Formula	Space group	Case	Functional	Result
Ba1 Bi1 Na1 O6 Ti1	#216	ε$_{biax}$ = +1% in the (001) plane	evGW0@r2SCAN	calculated direct band gap 2.634 eV
O6 Sn1 Ta2	#12	ε$_{biax}$ = -0.8% in the (001) plane	r²SCAN	calculated direct band gap 2.906 eV
Cl1 N3	#36	external pressure of 4 GPa	rev-vdW-DF2	calculated direct band gap 1.742 eV
Ge3 Pb1 Se2 Te2	#42	-	HSE	calculated direct band gap 0.732 eV; orientationally averaged effective hole mass (harmonic average) 0.153 mₑ